First-principles data

Task: estimate the r2SCAN+U result for Mn4B6PoO12 (I-43m).
Answer: formation energy per atom -2.31 eV atom⁻¹